Calculated properties

With DFT (r2SCAN), we obtain for Ag2Ba2Zn (space group C2/m, monoclinic) a shear modulus of 10.5 GPa, a Young's modulus of 27.8 GPa, a Poisson ratio of 0.33, a density of 5.77 g/cm³, a hydrostatic bulk modulus of 26.1 GPa and a universal anisotropy index of 0.17.
With DFT (r2SCAN), we obtain for Ni2SY6 (space group P21/c, monoclinic) a states at the Fermi level per eV per atom of its element (Y 4d) of 0.95, a states at the Fermi level per eV per atom of its element (Ni 3d) of 0.37 and a states at the Fermi level per eV per atom of its element (S 3p) of 0.051.
Calculations on Rb2Na2TeS (space group P4mm) with r2SCAN+rVV10 yield an electron density of states mass of 0.28 m_e, an effective density of conduction states at 300 K of 3.6e+18 per cm³, a distance to the next conduction band of 1.03 eV, a hole mass of 1.5 m_e, a hole density of states mass of 4.6 m_e and an effective density of valence states at 300 K of 2.5e+20 per cm³.
With DFT (r2SCAN), we obtain for ClH2O2Sm (space group Pnma, orthorhombic) an electron density of states mass of 1.0 m_e, an effective density of conduction states at 300 K of 2.6e+19 per cm³, a distance to the next conduction band of 0.28 eV, a hole mass of 1.9 m_e, a hole density of states mass of 2.3 m_e and an effective density of valence states at 300 K of 8.7e+19 per cm³.